Simulation summary

amorphous HfO2 with 6.7 F per nm², reaction Ru(dmbd)(CO)3 → Ru(dmbd)(CO)2* + CO (Ru(dmbd)(CO)3 = tricarbonyl(2,3-dimethylbutadiene)ruthenium), 1.19 nm² cell by HSE06-D3(BJ)//r2SCAN+rVV10 (remark: not checked against measurements; one patch of a glass that a learned potential made; the slab has a lower form) => ΔE, separated reactants → adsorbed products -0.26 eV, reaction energy from the separated reactants to the separated products 0.22 eV, product desorption energy 0.48 eV